Calculations on RuPt (P4/mmm) (+1.6% isotropic strain within the (001) plane) with PET-OMAD-S (machine-learned potential) yield an E(ε) − E(0) of 10.25 meV/atom and a ⟨σ<sub>∥</sub>⟩ (tension positive) of 7.029 GPa.
With MACE-MPA-0 (machine-learned potential), we obtain for Ge<sub>5</sub>Si<sub>11</sub> (Pm) (+0.5% isotropic strain within the (001) plane) an E(ε) − E(0) of 0.597 meV/atom and a ⟨σ<sub>∥</sub>⟩ (tension positive) of 0.900 GPa.
Calculations on HfTi3Si4 (Pm) (+1% biaxial strain in the (001) plane) with SevenNet-0 (machine-learned potential) yield an E(ε) − E(0) of 1.994 meV/atom and a ⟨σ<sub>∥</sub>⟩ (tension positive) of 2.057 GPa.
Calculations on monoclinic lanthanum tantalate (uniaxial strain ∥ [100]: +1.5%, transverse dimensions constant) with PET-OMat-S (machine-learned potential) yield an E(ε) − E(0) of 1.554 meV/atom and a σ<sub>uniaxial</sub> (tensile > 0) of 2.203 GPa.
With rev-vdW-DF2, we obtain for Sn<sub>2</sub>SbS<sub>2</sub>I<sub>3</sub> (Cmcm) (under biaxial strain of +3% in the (010) plane, other dimensions fixed) an E(ε) − E(0) of 12.29 meV/atom and a ⟨σ<sub>∥</sub>⟩ (tension positive) of 2.050 GPa.
With PBEsol, we obtain for Bi2FeAlO6 (R3) (+2% biaxial strain in the (0001) plane) (remark: not the ground state; doubtful) an E(ε) − E(0) of 9.622 meV/atom.
Calculations on lanthanum dititanate (Cmc2<sub>1</sub>) (shear strain of +3% between the [001] and [100] directions) with SevenNet-0 (machine-learned potential) yield an E(ε) − E(0) of 3.271 meV/atom and a shearing stress (τ) of 2.669 GPa.
With PBE, we obtain for a sheet of AlCl3 (+2% biaxial strain in its plane) an E(ε) − E(0) of 4.998 meV/atom and an average in-plane stress σ<sub>2D</sub> (+ tensile, − compressive) of 0.988 N/m.